Within r²SCAN+rVV10, monolayer WS2 on MoSi2(110) is found to have a unrelaxed work of separation of 0.593 J/m², a spacing of 2.85 Å, a work function of the contact of 4.19 eV and a change of vacuum level on adding the sheet of 0.0868 eV.
the Ir(111)/1L-PtSe2 junction was studied in r²SCAN+rVV10, where its unrelaxed work of separation equals 1.65 J/m², its spacing equals 2.32 Å, its work function of the contact equals 5.63 eV and its change of vacuum level on adding the sheet equals -0.538 eV.
Within r²SCAN+rVV10, the PdBi2/1L-BiOI junction is found to have a unrelaxed work of separation of 0.288 J/m², a spacing of 3.67 Å, a work function of the contact of 3.81 eV and a change of vacuum level on adding the sheet of 0.526 eV.
the Au(111)/1L-antimonene junction was studied in r²SCAN+rVV10, where its unrelaxed work of separation equals 1.01 J/m², its spacing equals 2.55 Å, its work function of the contact equals 5.19 eV and its change of vacuum level on adding the sheet equals -0.894 eV.
the Bi(01-12)/1L-arsenene junction was studied in r²SCAN+rVV10, where its unrelaxed work of separation equals 0.338 J/m², its spacing equals 3.35 Å, its work function of the contact equals 4.14 eV and its change of vacuum level on adding the sheet equals 0.156 eV.
Within r²SCAN+rVV10, the TiTe2/1L-InSe junction is found to have a unrelaxed work of separation of 0.228 J/m², a spacing of 3.58 Å, a work function of the contact of 5.02 eV and a change of vacuum level on adding the sheet of -0.0465 eV.
the Bi(01-12)/1L-ZrS2 junction was studied in r²SCAN+rVV10, where its unrelaxed work of separation equals 0.371 J/m², its spacing equals 3.31 Å, its work function of the contact equals 4.26 eV and its change of vacuum level on adding the sheet equals 1.03 eV.
Within r²SCAN+rVV10, the Ta(110)/1L-ZrNCl junction is found to have a unrelaxed work of separation of 0.574 J/m², a spacing of 2.80 Å, a work function of the contact of 5.01 eV and a change of vacuum level on adding the sheet of -0.404 eV.
the CoSi2(110)/1L-GaS junction was studied in r²SCAN+rVV10, where its unrelaxed work of separation equals 0.478 J/m², its spacing equals 2.66 Å, its work function of the contact equals 5.06 eV and its change of vacuum level on adding the sheet equals -0.821 eV.
Within r²SCAN+rVV10, monolayer ZrSe3 on Pb(100) (remark: the sheet didn't stay whole) is found to have a unrelaxed work of separation of 0.725 J/m², a spacing of 3.08 Å, a work function of the contact of 3.99 eV and a change of vacuum level on adding the sheet of 1.27 eV.
the Sb(0001)/1L-arsenene junction was studied in r²SCAN+rVV10, where its unrelaxed work of separation equals 0.248 J/m², its spacing equals 3.34 Å, its work function of the contact equals 4.18 eV and its change of vacuum level on adding the sheet equals -0.0291 eV.
monolayer HfSe2 on Pd(110) was studied in r²SCAN+rVV10, where its unrelaxed work of separation equals 1.40 J/m², its spacing equals 2.09 Å, its work function of the contact equals 4.85 eV and its change of vacuum level on adding the sheet equals 0.207 eV.
Within r²SCAN+rVV10, the Ru(10-11)/1L-MoSi2N4 junction is found to have a unrelaxed work of separation of 0.627 J/m², a spacing of 2.51 Å, a work function of the contact of 5.10 eV and a change of vacuum level on adding the sheet of -1.54 eV.
the Mg(10-10)/1L-MoSi2N4 junction was studied in r²SCAN+rVV10, where its unrelaxed work of separation equals 0.243 J/m², its spacing equals 3.39 Å, its work function of the contact equals 3.68 eV and its change of vacuum level on adding the sheet equals -0.131 eV.
Within r²SCAN+rVV10, monolayer MoSe2 on VSe2 is found to have a unrelaxed work of separation of 0.358 J/m², a spacing of 3.23 Å, a work function of the contact of 5.22 eV and a change of vacuum level on adding the sheet of -0.187 eV.
Within r²SCAN+rVV10, the Ti(10-10)/1L-SnO junction (remark: the sheet didn't stay whole) is found to have a unrelaxed work of separation of 5.41 J/m², a spacing of 1.73 Å, a work function of the contact of 4.04 eV and a change of vacuum level on adding the sheet of -0.0560 eV.
Within r²SCAN+rVV10, the Ir(111)/1L-ZrS3 junction (remark: the sheet didn't stay whole) is found to have a unrelaxed work of separation of 2.28 J/m², a spacing of 2.24 Å, a work function of the contact of 5.63 eV and a change of vacuum level on adding the sheet of -0.685 eV.
Within r²SCAN+rVV10, the Sb(0001)/1L-MoSi2N4 junction is found to have a unrelaxed work of separation of 0.242 J/m², a spacing of 3.56 Å, a work function of the contact of 4.29 eV and a change of vacuum level on adding the sheet of -0.208 eV.
Within r²SCAN+rVV10, the Hf(0001)/1L-phosphorene junction (remark: the sheet didn't stay whole) is found to have a unrelaxed work of separation of 4.89 J/m², a spacing of 1.90 Å, a work function of the contact of 4.51 eV and a change of vacuum level on adding the sheet of -0.0604 eV.
the Pt(100)/1L-PtSe2 junction was studied in r²SCAN+rVV10, where its unrelaxed work of separation equals 1.77 J/m², its spacing equals 2.20 Å, its work function of the contact equals 5.80 eV and its change of vacuum level on adding the sheet equals -0.710 eV.
Within r²SCAN+rVV10, the Ta(111)/1L-MoSSe (S side down) junction (remark: the sheet didn't stay whole) is found to have a unrelaxed work of separation of 3.38 J/m², a spacing of 1.59 Å, a work function of the contact of 3.88 eV and a change of vacuum level on adding the sheet of 0.526 eV.
Within r²SCAN+rVV10, the Y(0001)/1L-WSSe (S side down) junction is found to have a unrelaxed work of separation of 1.91 J/m², a spacing of 2.29 Å, a work function of the contact of 3.33 eV and a change of vacuum level on adding the sheet of 0.689 eV.
Within r²SCAN+rVV10, monolayer α-In2Se3 (octahedral In down) on As(01-12) is found to have a unrelaxed work of separation of 0.356 J/m², a spacing of 3.29 Å, a work function of the contact of 4.62 eV and a change of vacuum level on adding the sheet of -0.757 eV.
the Ti(10-11)/1L-antimonene junction was studied in r²SCAN+rVV10 (remark: the sheet didn't stay whole), where its unrelaxed work of separation equals 3.71 J/m², its spacing equals 1.97 Å, its work function of the contact equals 4.14 eV and its change of vacuum level on adding the sheet equals 0.0916 eV.